{"formula": "wurtzite-type AlN with zinc substituted on 16.7% and zirconium on 16.7% of the cation sites", "case": "stress-free, one quasi-random Al32Zn8Zr8N48 cell", "xc": "r2SCAN+rVV10", "V/N_cation [Å3]": 22.73, "lattice parameter ratio c/a": 1.571, "mean u parameter": 0.3875}
{"formula": "Sc-doped tetragonal (P42/nmc) ZrO2 with Sc on 6.25% of cation sites and compensating vacancies on 1.56% of O sites", "case": "stress-free, one quasi-random Zr30Sc2O63 cell", "xc": "r2SCAN+rVV10", "V/N_cation [Å3]": 33.38}
{"formula": "Lu-doped wurtzite GaN with Lu on 8.33% of cation sites", "case": "(0001) film at -2% biaxial strain, one quasi-random Ga44Lu4N48 cell", "xc": "r2SCAN+rVV10", "V/N_cation [Å3]": 22.74, "lattice parameter ratio c/a": 1.670, "mean u parameter": 0.3727, "average in-plane normal stress, (σ1 + σ2)/2, tension positive [GPa]": -8.5}
{"formula": "Gd–Si co-doped polar o-phase Hf0.5Zr0.5O2 (Pca2_1) with Gd on 12.5% and Si on 6.25% of cation sites, compensated by vacancies on 3.12% of O sites", "case": "stress-free, one quasi-random Hf13Zr13Gd4Si2O62 cell", "xc": "r2SCAN+rVV10", "remark": "a more distorted form of the stress-free polar phase is lower", "V/N_cation [Å3]": 34.13, "⟨δ_polar⟩ of the anions from fluorite sites [Å]": 0.236}
{"formula": "Hf0.5Zr0.5O2 with the monoclinic P21/c structure, Ba acceptors on 3.12% of the cation sublattice, O-site vacancies (1.56%) providing charge compensation", "case": "clamped to the polar phase's (001) plane at -1% biaxial strain, in its own lowest orientation, one quasi-random Zr16Hf15BaO63 cell", "xc": "r2SCAN+rVV10", "V/N_cation [Å3]": 34.26, "average in-plane normal stress, (σ1 + σ2)/2, tension positive [GPa]": -4.8}
{"formula": "rock salt ZnO with Cd on 33.3% of the cation sites", "case": "stress-free, one quasi-random Zn32Cd16O48 cell", "xc": "r2SCAN+rVV10", "V/N_cation [Å3]": 21.55}
{"formula": "Hf0.5Zr0.5O2:Zn (Pca2₁, 3.12% cation-site substitution, 1.56% of O sites vacant for charge balance)", "case": "(001) film at 0% biaxial strain, one quasi-random Zr16Hf15ZnO63 cell", "xc": "r2SCAN+rVV10", "V/N_cation [Å3]": 33.52, "⟨δ_polar⟩ of the anions from fluorite sites [Å]": 0.272, "average in-plane normal stress, (σ1 + σ2)/2, tension positive [GPa]": 0.0}
{"formula": "Hf0.5Zr0.5O2 in the tetragonal P42/nmc phase with 6.25% titanium substitution on the cation sublattice", "case": "clamped to the polar phase's (111) plane at -1% biaxial strain, in its own lowest orientation, one quasi-random Hf15Zr15Ti2O64 cell", "xc": "r2SCAN+rVV10", "remark": "the tetragonal cell is distorted, and is tetragonal only on average", "V/N_cation [Å3]": 33.52, "average in-plane normal stress, (σ1 + σ2)/2, tension positive [GPa]": 0.1}
{"formula": "tetragonal (P42/nmc) Hf0.5Zr0.5O2 with Sc on 6.25% of the cation sites and Ta on 6.25% of the cation sites", "case": "stress-free, one quasi-random Hf14Zr14Sc2Ta2O64 cell", "xc": "r2SCAN+rVV10", "V/N_cation [Å3]": 33.17}
{"formula": "wurtzite AlN with Sc on 33.3% of the cation sites", "case": "(0001) film at -1% biaxial strain, one quasi-random Al32Sc16N48 cell, lowest unconstrained path found for polarization reversal in 48 formula units", "xc": "r2SCAN+rVV10", "V‡ per cation site [Å3]": 23.13, "transition-state c/a ratio": 1.587, "computed energy band gap (at the transition state) [eV]": 3.55}
{"formula": "Hf0.5Zr0.5O2:(Al,Ta) in the polar Pca2₁ phase, on 6.25% and 6.25% of cation sites respectively", "case": "stress-free, one quasi-random Hf14Zr14Al2Ta2O64 cell, uniform polarization reversal with the polar and spacer layers swapping roles", "xc": "r2SCAN+rVV10", "remark": "another path to the same state is lower", "V‡ per cation site [Å3]": 34.93, "computed energy band gap (at the transition state) [eV]": 4.48}
{"formula": "HfO2:B (Pca2₁, 6.25% cation-site substitution, 1.56% of O sites vacant for charge balance)", "case": "stress-free, one quasi-random Hf30B2O63 cell", "xc": "r2SCAN+rVV10", "V/N_cation [Å3]": 33.09, "⟨δ_polar⟩ of the anions from fluorite sites [Å]": 0.245}
{"formula": "wurtzite-type AlN with magnesium substituted on 25% and vanadium on 12.5% of the cation sites", "case": "stress-free, one quasi-random Al30Mg12V6N48 cell", "xc": "r2SCAN+rVV10", "V/N_cation [Å3]": 21.98, "lattice parameter ratio c/a": 1.580, "mean u parameter": 0.3846}
{"formula": "B-doped wurtzite Ga0.75Sc0.25N with B on 16.7% of cation sites", "case": "stress-free, one quasi-random Ga28Sc12B8N48 cell, lowest unconstrained path found for polarization reversal in 48 formula units", "xc": "r2SCAN+rVV10", "V‡ per cation site [Å3]": 22.53, "transition-state c/a ratio": 1.553, "computed energy band gap (at the transition state) [eV]": 2.71}
{"formula": "La-doped wurtzite GaN with La on 16.7% of cation sites", "case": "(0001) film at -2% biaxial strain, one quasi-random Ga40La8N48 cell, lowest unconstrained path found for polarization reversal in 48 formula units", "xc": "r2SCAN+rVV10", "V‡ per cation site [Å3]": 24.96, "transition-state c/a ratio": 1.684, "computed energy band gap (at the transition state) [eV]": 1.55}
{"formula": "polar orthorhombic (Pca21) ZrO2 with Y on 6.25% of the cation sites and compensating vacancies on 1.56% of the O sites", "case": "clamped to the polar phase's (001) plane at +1% biaxial strain, in its own lowest orientation, one quasi-random Zr30Y2O63 cell", "xc": "r2SCAN+rVV10", "V/N_cation [Å3]": 34.54, "average in-plane normal stress, (σ1 + σ2)/2, tension positive [GPa]": 2.3}
{"formula": "antipolar orthorhombic (Pbca) HfO2 with Ba on 3.12% of the cation sites and compensating vacancies on 1.56% of the O sites", "case": "clamped to the polar phase's (111) plane at +2% biaxial strain, in its own lowest orientation, one quasi-random Hf31BaO63 cell", "xc": "r2SCAN+rVV10", "V/N_cation [Å3]": 34.20, "average in-plane normal stress, (σ1 + σ2)/2, tension positive [GPa]": 7.8}
{"formula": "wurtzite-type AlN with magnesium substituted on 8.33% and tantalum on 4.17% of the cation sites", "case": "stress-free, one quasi-random Al42Mg4Ta2N48 cell, uniform polarization reversal through the layered hexagonal structure", "xc": "r2SCAN+rVV10", "V‡ per cation site [Å3]": 20.23, "transition-state c/a ratio": 1.307, "computed energy band gap (at the transition state) [eV]": 2.08}
{"formula": "polar orthorhombic (Pca21) Hf0.5Zr0.5O2 with Ge on 6.25% of the cation sites", "case": "(001) film at 0% biaxial strain, one quasi-random Hf15Zr15Ge2O64 cell", "xc": "r2SCAN+rVV10", "V/N_cation [Å3]": 33.44, "⟨δ_polar⟩ of the anions from fluorite sites [Å]": 0.240, "average in-plane normal stress, (σ1 + σ2)/2, tension positive [GPa]": 0.1}
{"formula": "polar orthorhombic (Pca21) HfO2 with Al on 6.25% of the cation sites, compensating vacancies on 1.56% of the O sites and uncompensated vacancies on 3.12% of the O sites", "case": "stress-free, one quasi-random Hf30Al2O61 cell", "xc": "r2SCAN+rVV10", "V/N_cation [Å3]": 32.56, "⟨δ_polar⟩ of the anions from fluorite sites [Å]": 0.260}
{"formula": "Y-doped wurtzite Al0.67Sc0.33N with Y on 16.7% of cation sites", "case": "stress-free, one quasi-random Al24Sc16Y8N48 cell", "xc": "r2SCAN+rVV10", "V/N_cation [Å3]": 25.12, "lattice parameter ratio c/a": 1.471, "mean u parameter": 0.4088}
{"formula": "Al:HfO2 in the antipolar Pbca phase, 6.25 cation% Al, with compensating V_O on 1.56% of O sites", "case": "clamped to the polar phase's (001) plane at +3% biaxial strain, in its own lowest orientation, one quasi-random Hf30Al2O63 cell", "xc": "r2SCAN+rVV10", "V/N_cation [Å3]": 33.65, "average in-plane normal stress, (σ1 + σ2)/2, tension positive [GPa]": 11.4}
{"formula": "ZrO2:Sr (Pca2₁, 3.12% cation-site substitution, 1.56% of O sites vacant for charge balance)", "case": "stress-free, one quasi-random Zr31SrO63 cell, lowest unconstrained path found for polarization reversal in 32 formula units", "xc": "r2SCAN+rVV10", "remark": "the saddle is unconfirmed", "V‡ per cation site [Å3]": 34.16, "computed energy band gap (at the transition state) [eV]": 4.39}
{"formula": "Pca2₁ ZrO2 with 6.25% Ce on the cation sites", "case": "(111) film at +1% biaxial strain, one quasi-random Zr30Ce2O64 cell", "xc": "r2SCAN+rVV10", "V/N_cation [Å3]": 34.79, "⟨δ_polar⟩ of the anions from fluorite sites [Å]": 0.269, "average in-plane normal stress, (σ1 + σ2)/2, tension positive [GPa]": 3.6}
{"formula": "Hf0.5Zr0.5O2:Sr (Pca2₁, 3.12% cation-site substitution, 1.56% of O sites vacant for charge balance)", "case": "(111) film at +3% biaxial strain, one quasi-random Zr16Hf15SrO63 cell", "xc": "r2SCAN+rVV10", "V/N_cation [Å3]": 34.88, "⟨δ_polar⟩ of the anions from fluorite sites [Å]": 0.238, "average in-plane normal stress, (σ1 + σ2)/2, tension positive [GPa]": 8.3}
{"formula": "cation-deficient wurtzite Zn0.67Mg0.33O with 2.08% of cation sites vacant to compensate Ge on 2.08% of cation sites", "case": "stress-free, one quasi-random Zn30Mg16GeO48 cell, uniform polarization reversal through the layered hexagonal structure", "xc": "r2SCAN+rVV10", "V‡ per cation site [Å3]": 22.55, "transition-state c/a ratio": 1.347, "computed energy band gap (at the transition state) [eV]": 1.85}
{"formula": "Pca2₁ Hf0.5Zr0.5O2 with 3.12% Ge on the cation sites", "case": "stress-free, one quasi-random Zr16Hf15GeO64 cell", "xc": "r2SCAN+rVV10", "V/N_cation [Å3]": 33.46, "⟨δ_polar⟩ of the anions from fluorite sites [Å]": 0.268}
{"formula": "calcium and vanadium co-doped zinc blende AlN, 4.17 at.% Ca and 2.08 at.% V on the cation sublattice", "case": "stress-free, one quasi-random Al45Ca2VN48 cell", "xc": "r2SCAN+rVV10", "V/N_cation [Å3]": 21.34}
{"formula": "polar orthorhombic (Pca21) Hf0.5Zr0.5O2 with W on 6.25% of the cation sites and compensating vacancies on 3.12% of the cation sites", "case": "stress-free, one quasi-random Zr15Hf14W2O64 cell, uniform polarization reversal through the tetragonal structure", "xc": "r2SCAN+rVV10", "remark": "the tetragonal structure is distorted", "V‡ per cation site [Å3]": 33.47, "computed energy band gap (at the transition state) [eV]": 3.13}
{"formula": "Sc-doped tetragonal (P42/nmc) ZrO2 with Sc on 6.25% of cation sites and compensating vacancies on 1.56% of O sites", "case": "clamped to the polar phase's (111) plane at +2% biaxial strain, in its own lowest orientation, one quasi-random Zr30Sc2O63 cell", "xc": "r2SCAN+rVV10", "remark": "the tetragonal cell is distorted, and is tetragonal only on average", "V/N_cation [Å3]": 34.16, "average in-plane normal stress, (σ1 + σ2)/2, tension positive [GPa]": 2.7}
{"formula": "HfO2:Gd (Pca2₁, 6.25% cation-site substitution, 1.56% of O sites vacant for charge balance)", "case": "(001) film at +3% biaxial strain, one quasi-random Hf30Gd2O63 cell", "xc": "r2SCAN+rVV10", "V/N_cation [Å3]": 35.05, "⟨δ_polar⟩ of the anions from fluorite sites [Å]": 0.231, "average in-plane normal stress, (σ1 + σ2)/2, tension positive [GPa]": 11.0}
{"formula": "layered hexagonal (held flat) GaN with Sr on 8.33% of the cation sites and Sn on 8.33% of the cation sites", "case": "stress-free, one quasi-random Ga40Sr4Sn4N48 cell", "xc": "r2SCAN+rVV10", "V/N_cation [Å3]": 24.01, "lattice parameter ratio c/a": 1.391}